- Co₃V₂O₈ (cobalt orthovanadate) (No. 166): r2SCAN+U calculated density 4.71 g/cm3, energy relative to competing phases 19 meV/atom [experiment: Co3V2O8 (orthorhombic, Cmce): density = 4.7 g/cm³]
- intermetallic ZrMnIr₂ (No. 123): r2SCAN meta-GGA formation energy per atom -0.78 eV atom⁻¹
- vanadium tungsten oxide (V₄WO₁₃) (No. 25): HSE06 hybrid DFT computed energy gap 2.83 eV
- Br₅ClV₂ (No. 43): r2SCAN+U+rVV10 formation energy per atom -1.12 eV atom⁻¹
- Li2Mn2OS2 (I4/mmm): r2SCAN meta-GGA formation energy per atom -1.44 eV atom⁻¹
- O₂Pb₃Te (No. 11): DFT (PBE) net magnetic moment μ 0.00 Bohr magnetons per atom
- YO (yttrium monoxide) (No. 166): DFT (PBE) formation energy per atom -2.87 eV atom⁻¹
- AgBiC₂Lu₆ (No. 166): r2SCAN meta-GGA calculated density 10.79 g/cm3, crystal binding energy relative to isolated atoms 5.20 eV atom⁻¹, density of states at the Fermi energy 0.16 per eV per atom